Simulation summary

Within PBEsol+D3(BJ), Ga4SrGe3 (P4/mmm) (remark: doubtful: it includes the strain energy of another functional's geometry) is found to have a formation energy per atom of -0.16 eV atom⁻¹.